Within r2SCAN, an In atom (with a share of the trapped electrons; neighbours O at 2.11 and 2.26 Å; nearest metal Ga at 2.91 Å; 2.31 Å from the defect) at an O vacancy holding one H (charge -1; as H on metal; the missing O was bonded to 1 In, 1 Ga and 2 Zn; nearest metals Zn at 1.9 Å, Ga at 1.9 Å, In at 2.3 Å, Zn at 2.4 Å and Ga at 3.5 Å) in a-InGaZnO4 (low density, 5.53 g/cc) (remark: such values missed their lab check, which had only other elements; a learned potential made the glass; it may ionize in a larger cell; metals trap two of the electrons, and in HSE06 such forms are almost never as stable as charge +1; the sign means little, as η is near 1) is found to have a C_Q (e²qQ/h) of ¹¹⁵In of -418 MHz and an electric field gradient asymmetry parameter of 0.94.